a stack of SiO2 on the polar faces of 4H-SiC (model 4) (interface 1, the Si face, (0001), of 4H-SiC against SiO2) was studied in HSE06 (remark: one small model of the interface; this method missed its lab check), where its valence band offset (VBM of 4H-SiC less that of amorphous SiO2) equals 2.53 eV and its conduction band offset (CBM of amorphous SiO2 less that of 4H-SiC) equals 1.81 eV.